With r2SCAN+U, we obtain for Sr3CoRuO6 (C2/c) an elastic constant C44 of 53.1 GPa, an elastic constant C55 of 73.0 GPa, an elastic constant C66 of 62.1 GPa, an elastic constant C15 of 18.6 GPa, an elastic constant C25 of -11.3 GPa and an elastic constant C35 of -5.3 GPa.

Calculations on C11H17NO4 (Cc) with r2SCAN+rVV10 yield a ⟨V_Bader⟩(C) of 8.0 Å3, a ⟨V_Bader⟩(H) of 6.4 Å3, a ⟨V_Bader⟩(O) of 16.8 Å3 and a ⟨V_Bader⟩(N) of 15.3 Å3.